First-principles data

| Formula | Symmetry | Case | Method | Remark | Strain-induced change in total energy [meV atom⁻¹] | Mean in-plane stress σ_∥ (positive = tensile) [GPa] |
|---|---|---|---|---|---|---|
| Al | Fm-3m | -0.5% biaxial strain in the (110) plane | PBE+D3(BJ) | doubtful: the k-mesh, or the interpolation on it, may be too coarse | 0.137 | -0.513 |
| antifluorite Na2Se | - | (001) in-plane biaxial strain of +3%, no out-of-plane cell relaxation | SevenNet-0 (machine-learned potential) | - | 7.938 | 1.457 |
| GeSi3 | P3m1 | -3% biaxial strain in the (0001) plane, other dimensions held | r²SCAN | - | 29.96 | -8.162 |
| GaBAsSb | R3m | +1.6% biaxial strain in the (0001) plane | LDA | - | 6.335 | 3.113 |